Simulation summary

bare monoclinic WO3(001), etch step COF2(g) → COF (on 1 O) + F (on 1 W) (COF2 breaking its C-F bond), 1.08 nm² cell by rev-vdW-DF2//r²SCAN+rVV10 (remark: not checked against measurements; a higher saddle may lie on the way) -> activation barrier (from the adsorbed state) 1.18 eV, transition-state energy (relative to the separated reactants) 0.60 eV, reverse barrier 0.45 eV, overall barrier (largest rise from any state to a later one) 1.18 eV
aqueous ligand substitution [As(OH)3] + H⁺ + Cl⁻ → [AsCl(OH)2] + H2O by PBE0-D3(BJ)/SMD//B3LYP-D4 with no outer waters and a literature proton hydration energy (remark: not checked against measurements, and ωB97M-V/SMD's mean absolute error on binding constants is 8.1 log units) -> log10 of the equilibrium constant at 25 °C 5.5
2H-AlN, Ta in an interstitial position (Ta_i), charge +5, no free-carrier scattering, 1e20 defects/cm³, 300 K, relaxation-time approximation by PBEsol (partly with r²SCAN force constants) + T-matrix and Boltzmann transport (remark: the same calculation in r2SCAN missed its lab check on dopants that give free carriers; the defect's scattering is probably a little low) -> phonon frequency (below which 50% of the heat is carried) 4.2 THz, phonon mean free path (below which 50% of the heat is carried) 72 nm
I-doped ZnO (P63mc, 2.78% of O sites substituted, 1.2×10²¹ cm⁻³), periodic array of neutral dopants, at the undoped r2SCAN lattice, no spin-orbit coupling by LAK on r²SCAN geometries (remark: not checked against measurements) -> Fermi level above the conduction band edge (undoped host with as many electrons in jellium) 1.185 eV
quartz (O2Si) [P3_221], Se at the O position (SeO), net spin 1 μB at charge +1 and 0 μB at charge 0 by HSE06 (remark: such barriers missed their lab check, and real ones can be far lower) -> classical capture barrier from the configuration-coordinate curves (hole capture at charge 0) 0.35 eV, Marcus capture barrier (hole capture at charge 0) 0.30 eV
the aqueous cleavage of the B-O bond of [B(OH)3-OSiH3]⁻ (a cluster model of borosilicate glass) by HF with H3O⁺, 3 further explicit waters, etchant at 1 mol/L, its parts already together, dissociative path by r²SCAN-D4/SMD//B3LYP-D4 (remark: this method missed its lab check) -> Gibbs energy barrier at 25 °C (largest rise from the reactants or any minimum reached first) 28.3 kJ/mol, log10 of the Eyring rate per bond in s⁻¹ (25 °C, 1 mol/L of preassociated etchant) 7.8
amorphous GaZnO_x (Ga/Zn = 1/2), O atom (bonded to 1 Ga and 3 Zn at 1.84 to 2.20 Å), defect-free, quenched sample 1 by r²SCAN with semicore states (remark: such values missed their lab check; a learned potential made the glass; the sign means little, as η is near 1) -> quadrupole coupling C_Q of ¹⁷O -3.36 MHz
Al3V [I4/mmm], stoichiometric crystal, D022 structure by RPBE + transition-state theory with r²SCAN vibrations (remark: the same calculation in r2SCAN missed its lab check on diffusion in compounds; uses lower magnetic states in which it wasn't relaxed; a lower path may exist) -> Arrhenius activation energy at 300 °C of the net-transport (not tracer) diffusivity of V (in the basal plane) 3.61 eV, log10 of the net-transport (not tracer) diffusivity of V in cm²/s at 100 °C (in the basal plane) -48.9, log10 of the net-transport (not tracer) diffusivity of V in cm²/s at 300 °C (in the basal plane) -31.9, log10 of the net-transport (not tracer) diffusivity of V in cm²/s at 400 °C (in the basal plane) -27.2
a-InGaZnO4 obtained at a quenching rate of 270 K ps⁻¹, Zn atom (bonded to 4 O; 3.76 Å from the defect) at an O vacancy (charge 0; the missing O was bonded to 1 In and 2 Ga; nearest metals Ga at 1.4 Å, Ga at 1.5 Å, In at 2.3 Å, In at 3.3 Å and In at 3.7 Å) by r2SCAN (remark: not checked against measurements; a learned potential made the glass; includes a lasting rearrangement of the glass; with the core hole its sign may differ) -> initial-state Zn 1s binding-energy shift (relative to its element's mean in the defect-free film) -0.13 eV, initial-state Zn 1s binding-energy shift (relative to the same atom without the defect) 0.25 eV
bilayer of α-In2Se3 (fourfold side down) on α-In2Se3 (fourfold side up) in AcBbA AbBcA stacking, under a vertical pressure of 1 GPa, sites lettered from the bottom, anions in capitals by HSE06-D3(BJ) on r²SCAN+rVV10 geometries (remark: not checked against measurements; a layer's own planes slip at some shifts, so it may keep its form only by symmetry; sensitive to the layer spacing, which this method didn't relax) -> energy (enthalpy) relative to AcBbA BcCaB stacking 210.18 meV per unit cell
CHCHO* → HCO* + CH* on Co(0001) by harmonic transition-state theory on RPBE//rev-vdW-DF2 -> log10 of the forward rate constant in s⁻¹ (200 °C) 5.7, log10 of the forward rate constant in s⁻¹ (300 °C) 7.0, log10 of the forward rate constant in s⁻¹ (400 °C) 7.9, log10 of the backward rate constant in s⁻¹ (300 °C, per site at unit coverages) 8.8
monoclinic O2Zr [P2_1/c], Os at the Zr position (OsZr), net spin 2 μB at charge 0 and 1 μB at charge -1 by HISS + one-dimensional multiphonon theory with HSE06 coupling (remark: depends on where the coupling is taken; such values missed their lab check badly, and real capture can be far faster) -> direct multiphonon capture cross-section at 300 K (electron capture at charge 0) 5e-17 cm²
the gas-phase dissociative ionization e⁻ + In(C5Me5) → In + C5Me5⁺ + 2 e⁻ by r²SCAN-D4//ωB97X-D3(BJ) (remark: not checked against measurements) -> thermochemical threshold energy at 0 K 9.33 eV
pristine (111) facet of Cu, ordered monolayer of the carboxylic acid C12H22O2 (R-COOH → RCOO* + ½ H2, R = undec-10-enyl) by BEEF-vdW on rev-vdW-DF2 geometries (remark: not checked against measurements; a small difference, which magnifies errors) -> reaction energy per added molecule (on going from 3.64 to 4.55 per nm², negative if favourable) -1.0 eV, reaction energy per added molecule (on going from 4.55 to 5.21 per nm², negative if favourable) -0.1 eV
surface reaction CH3CH2I(ads) → CH2CH2I(ads) + H(ads) on Ru(0001) precovered with 1.9 ethylcyclopentadienyl groups per nm², 1.59 nm² cell by r²SCAN+rVV10//rev-vdW-DF2 (remark: the same calculation in rev-vdW-DF2 missed its lab check on clean surfaces' barriers; any barrier to entering the layer is left out; the saddle is mainly another motion than the bond's breaking; a reactant or product has no intact minimum; further bonds break past the saddle) -> energy of the transition state relative to the gas-phase reactant -1.29 eV
diamond cubic Si, Zn at a substitutional site adjacent to N at a substitutional site (ZnSi–NSi), charge 0, spin 1/2, about Cs symmetry, nucleus: Si with 3 Si at 2.33 to 2.36 Å and 1 Zn at 2.39 Å, 3.87 Å from the atom with the most spin by PBEsol on HSE06 geometries (remark: rough, as it's sensitive to the k-mesh; the isotropic part lacks core polarization) -> isotropic ²⁹Si hyperfine coupling a 6.19 MHz, axial ²⁹Si hyperfine coupling b (A∥ = a + 2b) -1.44 MHz